We ran DFT-PBEsol on rhombohedral FePt₃Ni₃ in #160 and found that its computed Eg is 0.00 eV.
When the (311) surface of ScRh3 in Pm-3m (4.7 Å film) is calculated with r2SCAN+rVV10, the computed Eg is 0.00 eV.
We ran HSE06+D3 on a 2D form of monoclinic Hf₃S₄SeTe in #8 (2-layer stack) and found that its computed Eg is 0.72 eV.
When tetragonal Ir₂Co₃ in #139 is calculated with DFT-r2SCAN, the computed Eg is 0.00 eV.
We ran HISS+SOC on a 2D form of monoclinic ZrS₂I₂ in #12 (2-layer stack) and found that its computed Eg is 2.57 eV.
We ran v2-sregTM on tetragonal europium oxybromide in #129 and found that its computed Eg is 0.00 eV.
We ran DFT-r2SCAN on tetragonal AgSn₅Sb₄ in #139 and found that its computed Eg is 0.00 eV.
We ran HISS on the (001) surface of monoclinic beryllium diphosphide in #15 (slab thickness = 7.5 Å) and found that its computed Eg is 1.53 eV.
We ran HSE03+SOC on the (010) surface of TaNbMoP3 in Cm (4.9 Å film) and found that its computed Eg is 0.00 eV.
We ran DFT-PBEsol on the (001) surface of WPt12 in Im-3 (7.4 Å film) and found that its computed Eg is 0.00 eV.
When the (010) surface of Y6BSe3S2 in C2/m (17.6 Å film) is calculated with HISS, the computed Eg is 0.00 eV.
We ran DFT-PBEsol on the (100) surface of TiNiSi2 in P4/nmm (10.7 Å film) and found that its computed Eg is 0.00 eV.
We ran SOGGA on the (001) surface of monoclinic Sc₂MnC₂ in #12 (slab thickness = 10.8 Å) and found that its computed Eg is 0.00 eV.
When tetragonal Y₂CoAl₄Ge₂ in #139 is calculated with DFT (LDA), the computed Eg is 0.00 eV.
When the (11-20) surface of rhombohedral Ga₄BAs₃Sb₂ in #160 (slab thickness = 6.0 Å) is calculated with DFT-HSE06, the computed Eg is 0.55 eV.
When the (11-20) surface of trigonal LiMnIrO₆ in #149 (slab thickness = 7.5 Å) is calculated with r2SCAN+rVV10 (remark: doubtful), the computed Eg is 0.18 eV.
We ran DFT-HSE06 on a (10-10)-oriented slab of TiPdIn (approximately 8 Å thick) and found that its computed Eg is 0.00 eV.
When rhombohedral Ta₂W₅ in #166 is calculated with rMS-RPBEl, the computed Eg is 0.00 eV.
When the (100) surface of orthorhombic BaCaCdAsBi in #36 (slab thickness = 4.6 Å) is calculated with DFT-HSE06, the computed Eg is 1.29 eV.
When orthorhombic Fe₂CoNi₃ in #65 is calculated with DFT-HSE06, the computed Eg is 0.00 eV.
We ran DFT-HSE06 on the (11-20) surface of W2Al in P-3m1 (8.9 Å film) and found that its computed Eg is 0.00 eV.
When a 2D form of monoclinic ordered Sb₂S₁.₅Te₁.₅ in #10 (number of layers: 1) is calculated with TPSS (remark: doubtful: the gap is so narrow that the bands may be crossed or inverted), the computed Eg is 0.04 eV.
We ran HSE06+D3(BJ) on a 2D form of monoclinic HfVSe₃Te in #8 (number of layers: 1) and found that its computed Eg is 0.00 eV.
We ran DFT-r2SCAN on the (010) surface of monoclinic La₂RhGa in #11 (slab thickness = 7.8 Å) and found that its computed Eg is 0.00 eV.